First-principles data

Calculations on the elementary step SiHBr<sub>2</sub>* + * → SiBr<sub>2</sub>* + H* on tetragonal MoSi<sub>2</sub>(112) with Si termination with optB88-vdW//rev-vdW-DF2 (remark: the same calculation in rev-vdW-DF2 missed its lab check) yield a forward activation barrier from the adsorbed reactant of 0.63 eV.
With rev-vdW-DF2, we obtain for the reaction SiClI3* → SiI3* + Cl* on Si-terminated MnP-type RhSi(011) (axes b < a < c) (remark: this method missed its lab check; the path may rise further; only an estimate, as no saddle converged; a reactant or product has no intact minimum) a forward activation barrier from the adsorbed reactant of 0.07 eV and a saddle-point energy with respect to the gaseous reactant of -0.88 eV.
With rev-vdW-DF2, we obtain for the reaction Mo(PF2)2(PF3)2* → Mo(PF2)2(PF3)* + PF3* on Mo(110) (remark: this method missed its lab check; only an estimate, as no saddle converged) a forward activation barrier from the adsorbed reactant of 0.59 eV.
With RPBE//rev-vdW-DF2, we obtain for CCHCHC* → 2 CHC* on Al/Ir-terminated IrAl(110) a forward activation barrier from the adsorbed reactant of 1.90 eV.
Calculations on the reaction Zn(N(CH3)2)* → Zn* + N(CH3)2* on W(110) with optB88-vdW//rev-vdW-DF2 (remark: the same calculation in rev-vdW-DF2 missed its lab check) yield a forward activation barrier from the adsorbed reactant of 0.06 eV.
Calculations on the elementary step CH<sub>3</sub>NCH* → CH<sub>3</sub>N* + CH* on TiN(100) with mixed N/Ti termination with optB88-vdW//rev-vdW-DF2 (remark: the same calculation in rev-vdW-DF2 missed its lab check) yield a forward activation barrier from the adsorbed reactant of 1.68 eV.
Calculations on the reaction CHCHO* → C2H2* + O* on Ru(0001) with optB88-vdW//rev-vdW-DF2 (remark: the same calculation in rev-vdW-DF2 missed its lab check) yield a forward activation barrier from the adsorbed reactant of 1.07 eV.
Calculations on the decomposition of chemisorbed or physisorbed CH<sub>3</sub>NH<sub>2</sub> to surface-bound CH<sub>3</sub>NH and H on Al/Ni-terminated NiAl(110) with RPBE//rev-vdW-DF2 yield a forward activation barrier from the adsorbed reactant of 1.22 eV and a saddle-point energy with respect to the gaseous reactant of 0.70 eV.